First-principles data

In the lab, Mg0.5Zn0.5O (alloy) shows a band gap of 4.5 eV (film). At the HSE06@PBE level, ordered Mg₀.₅Zn₀.₅O (space group P3m1) (P3m1 order with 17% unlike pairs) shows a calculated energy band gap of 3.24 eV. According to DFT-r2SCAN, GeC (space group P6̄m2) has a crystal density of 6.332 g/cc, an average nearest-neighbor distance of 2.236 Å, a length of lattice vector a of 3.048 Å, a c of 2.758 Å and a shortest Ge–X distance (X any atom) of 2.236 Å. According to DFT-r2SCAN, Rb₄MnO₃ (space group P1̄) has a net magnetization of 0.00 μB/atom. At the rSCAN level, VMoO₅ (space group P4/n) shows a net magnetization of 0.14 μB/atom. When ZrO2 (Fm-3m) is measured, a = 5.11 Å (cubic) and the density is 5.89 g/cm³ (cubic, single crystal, synthetic gem cubic zirconia). According to DFT-r2SCAN, cubic ZrO₂ (space group Fm3̄m) has a length of lattice vector a of 5.092 Å, a crystal density of 6.199 g/cc, an average nearest-neighbor distance of 2.205 Å and a shortest Zr–X distance (X any atom) of 2.205 Å. According to PET-OMAD-S (machine-learned potential), ordered GaP₀.₅As₀.₅ (space group P3m1) has a G_H of 40.30 GPa, a modulus of elasticity (Hill average) of 101.5 GPa, a C11 of 131.2 GPa, a C12 of 50.96 GPa, a C13 of 29.47 GPa and a C33 of 148.9 GPa. At the DFT-r2SCAN level, Sr₂SnTiO₆ (space group Fm3̄m) shows a formation energy of -2.99 eV atom⁻¹. According to DFT-PBE, SrFe₂Bi₂ (space group Pm) has a length of lattice vector a of 4.983 Å, a cell parameter along the b axis of 4.475 Å, a c of 11.21 Å and an angle between the a and c axes of the conventional cell of 93.10 °.